crystal	case	method	remark	result
bare, unpassivated (001) surface of the C54 polymorph of TiSi2	surface Ti atom (bonded to H and 8 Si, and to C and Al of the adsorbate; level with the adsorbate-free surface's top heavy atom) beside reacted AlHMe2 (split into C2H6Al (on Si and Ti) and H (on Si and Ti)), coverage 0.64 × 10¹⁴ cm⁻²	PBEsol ΔSCF on r²SCAN+rVV10 geometries	its lab check passed, but had no case like this; the thin slab distorts; the surface is metastable, as it has a lower form; its calibration, in a metal, may not carry over; other products may be lower	Ti 2p3/2 binding energy (referenced to the Fermi level, calibrated to one measured line) 453.92 eV
bare TiN(100)	surface Ti atom (bonded to 5 N, and to I of the adsorbate; 0.1 Å below the adsorbate-free surface's top heavy atom; one of 2 alike) beside the adsorbed product of the step SiH2I2 → SiH2I* + I*, coverage 0.86 per nm²	RPBE ΔSCF on r²SCAN+rVV10 geometries	its lab check passed, but had no case like this; the program warned about the relaxation's electronic state; its calibration, in a metal, may not carry over; the product may have lower forms	Ti 2p3/2 binding energy (referenced to the Fermi level, calibrated to one measured line) 454.92 eV
hydroxylated anatase TiO2(001) surface (4.7 terminal OH/nm²)	surface Ti atom (bonded to 5 O, and to O of the adsorbate; 1.5 Å below the adsorbate-free surface's top heavy atom) beside intact adsorbed BuPO3H2, coverage 0.78 × 10¹⁴ cm⁻²	PBEsol ΔSCF on r²SCAN+rVV10 geometries	its lab check passed, but had no case like this; the real surface's full reconstruction is left out; its calibration, in a metal, may not carry over; less sure for a transition metal in a compound	Ti 2p3/2 core ionization energy (relative to the vacuum level of the surface with no adsorbate, calibrated using one experimental peak) 463.17 eV